DFT results

With DFT (PBEsol), we obtain for the Σ5 (310)[001] symmetric tilt grain boundary of face-centred cubic copper (tension ⊥ GB, T = 0 K, fixed lateral cell, 40-site bicrystal, min. width 3.6 Å, GB–GB distance 12 Å, E_cut 520 eV, ε vs. clean bicrystal length, tension > 0) a stress along the loading direction at 16.5% strain of 18.5 GPa.